Simulation summary

formula; space group; system; theory; remark; result
ZrSi2O6; C2/c; As_O (site 3 of 3), 1 of 24 replaced; DD-RSH-CAM; -; "calculated width of the largest electronic gap close to EF 4.117 eV; calculated ε(lowest unoccupied) − ε(highest occupied) 4.117 eV; net spin magnetization integrated over the cell 1 μB; maximum local spin moment 0.399 μB"
Ti4Ag4Cu4AlGa3; P-43m; -; PET-OMAD-S (machine-learned potential); -; formation energy per atom -0.14 eV per atom
ScPt2Zn2Ga2; R-3m; neutral Zn-on-Sc antisite, 28-atom cell; DFT (PBEsol); -; DOS near EF (about ±0.4 eV) 0.386 states/eV per atom
Co3NiP4; Pm; -; GAM; doubtful: it relaxed to a cell whose proportions differ from the given one's by over 8%; DOS near EF (about ±0.4 eV) 0.528 states/eV per atom
Rh2Pt4In5Sn3; Pm; -; PET-OMat-S (machine-learned potential); -; "G_VRH 26.96 GPa; Hill-averaged Young's modulus 74.15 GPa; highest Gamma-point phonon wavenumber of the calculated cell 184.6 cm-1; energy of mixing ΔE_mix (reference states: RhPt2Sn4 and RhPt2In4, both in space group R-3m) 2.939 meV/atom; Poisson's ratio from the Hill-averaged bulk and shear moduli 0.375; longitudinal wave velocity of the polycrystalline aggregate 3.578 km/s"
Ag3Al; P-6m2; -; DFT (r2SCAN); -; formation energy per atom -0.04 eV per atom
MgZn2S3; Cmc2_1; -; DD-r²SCANH; -; calculated E_gap 4.52 eV
Pd4Cu3As; I4/mmm; neutral Pd_Cu (next to 1 As, 5 Cu and 8 Pd), 32-atom simulation cell, with respect to the elemental phases; DFT (PBEsol); -; formation enthalpy 0.13 eV
Ga6PAs5; P31m; S_As (site 2 of 2), 1 of 15 replaced; r²SCAN+D3(BJ)-ATM; doubtful; energy of substitution 0.34 eV
W2Al (11-20); P-3m1; 13.3 Å thick film; DFT (r2SCAN); -; surface energy per unit area 2.68 J/m^2
CoNi2Cu; R-3m; -; PET-OMat-S (machine-learned potential); -; "G_VRH 81.59 GPa; Hill-averaged Young's modulus 212.8 GPa; elastic constant C11 322.8 GPa; elastic constant C12 124.9 GPa; elastic constant C13 99.59 GPa; elastic constant C33 337.3 GPa"
CsH2I (1 0 0); Pmmn; 10.8 Å thick film; DFT (PBEsol); -; "optical absorption of the free-standing film at λ = 589 nm 0.000 %; optical absorption of the free-standing film at λ = 193 nm 12.14 %"
Ru2Ge3; P-4c2; -; DFT (PBEsol); -; harmonic average of the effective mass of holes over crystal directions 0.264 m_0
silver sesquioxide (1 1 0); Fdd2; 16.2 Å thick film; DFT (LDA); doubtful: it includes the strain energy of another functional's geometry; surface energy per unit area 1.66 J/m^2
M-YTaO4; C2/c; Ba substituting for Y, 1 in 4; PBEsol+SOC; -; "net spin magnetization integrated over the cell 0.996 μB; maximum local spin moment 0.343 μB; largest orbital moment magnitude on any atom 0.005 μB"
Hf2Zr2TiS10; Cm; neutral Hf_Zr (site 2 of 2), 30-atom simulation cell, with respect to the elemental phases; OFR2; doubtful: it includes the strain energy of another functional's geometry; formation enthalpy -0.07 eV
InGa4P4Sb; Cm; -; DFT (r2SCAN); -; average volume per atom 22.8 Å^3/atom
Sr2CaAu; Cmcm; Na_Ca, 1 of 6 replaced; hybrid DFT (HSE06); -; DOS near EF (about ±0.4 eV) 0.710 states/eV per atom
W3Cr (1 1 0); Fm-3m; 6.5 Å thick film; SCAN+rVV10; doubtful; DOS near EF (about ±0.2 eV) 0.889 states/eV per atom
nickel diselenide; -; sheet; HSEsol; -; "calculated width of the largest electronic gap close to EF 0.508 eV; calculated ε(lowest unoccupied) − ε(highest occupied) 0.508 eV"
Ti2Pd2GaBi; I-42d; -; DFT (r2SCAN); -; harmonic average of the effective mass of holes over crystal directions 0.910 m_0
Y4SnSbS2; P2/m; -; DFT (PBEsol); -; formation energy per atom -1.52 eV per atom
Zn4SSe2Te; R3m; -; hybrid DFT (HSE06); -; "calculated direct band gap 1.325 eV; harmonic average of the effective mass of holes over crystal directions 0.312 m_0"
MnZn; P4/mmm; -; SOGGA; -; net magnetization 1.58 μ_B/atom